Simulation summary

| formula | symmetry | case | theory | remark | magnetic moment [μB/atom] | expt. |
|---|---|---|---|---|---|---|
| MoCo | R-3m | - | r2SCAN | not the ground state | 0.8 | - |
| MnAlGe | Pmmn | spins up-up-down-down | LDA | - | 0.0 | MnAlGe (Cu2Sb type, P4/nmm): saturation moment per atom = 0.567 μB |
| CuFeBr2I2 | P1 | under biaxial strain of -1% in the (010) plane | r²SCAN+rVV10 | - | 0.0 | - |
| Sc2IrCo | P4/mmm | P4/mmm order with 33% unlike pairs | r2SCAN | - | 0.1 | - |